First-principles data

Crystal, Symmetry, Case, Method, Remark, Magnetic moment [μB/atom]
IrCo3, Imm2, -, HSE06 hybrid DFT, -, 1.74
Co6NiPt, "P4/mmm, #123", 2 + 2 superlattice, DFT (PBEsol), -, 1.36
Ce2Au2SiGe, "P3m1, #156", 1 + 1 superlattice, r2SCAN meta-GGA, -, 0.32
Mn4FeCoGe2, P-4m2, 1 + 1 superlattice, r2SCAN meta-GGA, "doubtful: the run may have ended in a false, metastable or unconverged electronic or spin state", 2.13